First-principles data

a-InGaZnO4, O atom (bonded to 2 In and 1 Ga; 2.73 Å from the defect) at interstitial H (charge +1; as a hydroxyl; nearest metals In at 2.4 Å, Zn at 2.5 Å, Zn at 2.6 Å, In at 2.6 Å and Ga at 2.7 Å) | DFT-r2SCAN (remark: such values missed their lab check; a learned potential made the glass) | C_Q(¹⁷O) 3.26 MHz | η_Q 0.56